Calculated properties

Sn3GeS8 [C2, #5] / r2SCAN / εs: 8.4
KCaI2Br [P1], +2% biaxial strain in the (001) plane / PBEsol / εs: 6.4
CsK2InCl6 [R3, #146], +2% biaxial strain parallel to (0001) / r2SCAN / εs: 5.9
Mg2Cd3S5 [R3m, #160], at 2 GPa / r2SCAN / εs: 7.5
HfSnO4 [I-4m2, #119] / PBEsol / εs: 10.6
Cs2NaAlBr6 [Fm-3m, #225] / r2SCAN / εs: 7.5
AcSCl [F-43m, #216], -0.5% biaxial strain parallel to (111) / PBEsol / εs: 12.1
Li2Ga2Se3Te [C2, #5], -2% biaxial strain parallel to (010) / r2SCAN / εs: 8.4
RbLiZrF6 [P312] / r2SCAN / εs: 5.8
silica [I-42d, #122] / PBEsol / εs: 3.9 [experiment: SiO2 (amorphous): static permittivity 3.9 (298 K)]
CaMgSi2P4 [I-4, #82] / PBEsol (remark: doubtful) / εs: 17.9
MgSnF6 [Fm-3m], at 16 GPa / PBEsol / εs: 5.5
InAl3P3As [Pmm2, #25], at 4.5 GPa / r2SCAN+D4 / εs: 10.0
rubidium dibromoiodide [P6_3/mmc, #194], constrained to the KIBr2 lattice / r2SCAN / εs: 4.9
ZnGa2Se3S [Cm, #8] / PBEsol (remark: doubtful) / εs: 10.8
sodium tetrafluorobromate [I-4, #82] / PBEsol / εs: 4.4